Simulation summary

Formula	Symmetry	System	Method	Work function φ [eV]
Ca2AgIn	-	(100) film, about 10 Å thick ({110} on the underlying cubic axes), with Ba for the outermost Ca	AM05	1.48
CoSc5	C2/m, monoclinic	(100) surface plane, 10.1-Å-thick slab	HSEsol	3.20
AlCu5Ni2Pt2	C2, monoclinic	(100) surface plane, 4.2-Å-thick slab	r2SCAN+rVV10	5.06
Pt7Rh2	P-31m, trigonal	(10-10) surface plane, 16.5-Å-thick slab	optB88-vdW	5.32
MgTiZn	P4/nmm, tetragonal	(001) surface plane, 10.3-Å-thick slab	r2SCAN+D3(BJ)	3.71
CuNiSr2	R3m, rhombohedral	(11-20) surface plane, 8.3-Å-thick slab	WC	1.81
Mo5W4Zr	P4/mmm, tetragonal	(110) surface plane, 6.7-Å-thick slab	HSE06	4.74
B2La2N3Ni2Y	I4/mmm, tetragonal	(100) surface plane, 5.5-Å-thick slab	LDA	3.08
MgPdY	-	(001) slab, about 13 Å thick, orientation given in the ordered crystal's axes, with ytterbium in place of the outermost yttrium	PBEsol	2.96
Sn2Ta	Fddd, orthorhombic	(100) surface plane, 5.6-Å-thick slab	HSE06	4.57
Au5SnY6	Cmmm, orthorhombic	(010) surface plane, 15.2-Å-thick slab	r2SCAN	3.42
MgScCu2	P63/mmc	(10-10) surface, 7.6 Å film	r2SCAN+rVV10	3.85
Cu2Hf2Pd	P4/mbm, tetragonal	(100) surface plane, 10.2-Å-thick slab	HSE06	3.59
HfSTe	P2/m, monoclinic	nanosheet, layer count 2	r2SCAN+rVV10	5.06
SbSc2Se	P-6m2, hexagonal	(11-20) surface plane, 9.8-Å-thick slab	rev-vdW-DF2	4.11
AuCu	Pm-3m, cubic	(110) surface plane, 8.6-Å-thick slab	PBEsol	5.06
AgAu3	P63/mmc, hexagonal	(0001) surface plane, 7.2-Å-thick slab	r2SCAN+rVV10	5.26
GaPd	P213, cubic	(001) surface plane, 9.8-Å-thick slab	r2SCAN	4.47
BCCoZr	P4/nmm, tetragonal	(100) surface plane, 6.7-Å-thick slab	vdW-DF3-opt1	4.53
NiRuScSi2	I-4m2, tetragonal	(100) surface plane, 7.7-Å-thick slab	r2SCAN	4.51
MgSnP	P4/nmm	(100) surface, 17.5 Å film	r2SCAN+SOC	3.91
BaCu4P2	C2/m, monoclinic	(110) surface plane, 11.4-Å-thick slab	LDA	4.51
CNi6Zn2	Fm-3m, cubic	(111) surface plane, 4.2-Å-thick slab	HSE06	5.03
Co2PrSi2	I4/mmm, tetragonal	(100) surface plane, 5.8-Å-thick slab	PBEsol	3.94